Simulation summary

MACE-MPA-0 (machine-learned potential) predicts that monoclinic Ni8CoFe3 (P2/m) (+0.75% uniaxial strain along [001]) has an energy relative to the unstrained cell of 0.448 meV/atom and a uniaxial stress, positive in tension of 1.693 GPa.